Computed values

## C2H10Cl4CuN2 (space group P21/c)
HSE06 results
computed min. direct gap: 2.85 eV

## Ca2AcUO6 (space group R3)
HSE06 results
computed min. direct gap: 4.01 eV

## C17H40N8O10 (space group C2)
HSE06 results
computed min. direct gap: 6.29 eV
computed band gap with SOC: 6.29 eV

## K6TeBr4 (space group Cmcm)
r2SCAN+rVV10 results
computed min. direct gap: 1.94 eV
computed band gap with SOC: 1.88 eV

## Ga7Te10 (space group R32)
HSE06 results
computed min. direct gap: 1.61 eV
computed band gap with SOC: 1.45 eV
computed SOC-corrected minimum direct gap: 1.55 eV

## Rb2MgSn (space group Cmcm)
HSE06 results
computed min. direct gap: 0.71 eV
computed band gap with SOC: 0.44 eV
computed SOC-corrected minimum direct gap: 0.71 eV

## Na2PtRh2O6 (space group C2/m)
r2SCAN results
computed min. direct gap: 1.75 eV
computed band gap with SOC: 1.61 eV

## erbium aluminum garnet (Er3Al5O12)
HSE06 results
remark: 4f levels left out
computed min. direct gap: 6.45 eV